First-principles data

Calculations on the (010) surface of LaPd (Cmcm) with RPBE yield an E_a(N2(g) dissociative adsorption, RPBE) of 0.67 eV, a ΔE‡(N2* dissociation, RPBE) of 0.91 eV, a RPBE transition-state energy for N2 dissociation of 0.67 eV, a ΔE_ads of undissociated N2 at the RPBE level of -0.24 eV and a final-state energy E_FS for N2 dissociation (adjacent fragments, RPBE) of -0.64 eV.
With DFT-HSE06, we obtain for K4CaC3N6 (#229) a heat of formation of -0.55 eV per atom.
With DFT-r2SCAN, we obtain for Tm3Cu4Ga4 (Immm) a heat of formation of -0.50 eV per atom.
With r2SCAN+rVV10, we obtain for Zr3ThTe (#139) an atomic volume of 25.4 A^3/atom.
Calculations on PtPb6I14 (#2) with rev-vdW-DF2 yield a heat of formation of -0.52 eV per atom.
With VASP (PBEsol), we obtain for BAs, doped with 10^18.78 cm⁻³ Be, grown at 900 °C with anion share 0.2 (remark: in holes, at the solubility limit) a log10 doping limit (cm⁻³) of 19.87.
Calculations on Ni2Co2ScLu (#44) with DFT-r2SCAN yield a calculated density of 9.00 g/cm3, an energy above the convex hull of competing phases of 44 meV/atom, a cohesive energy E_c of 4.85 eV per atom and a density of states at the Fermi level of 0.73 per eV per atom.
With DFT-r2SCAN, we obtain for CdPb2F6 (#71) a net spin moment of 0.00 μB/atom.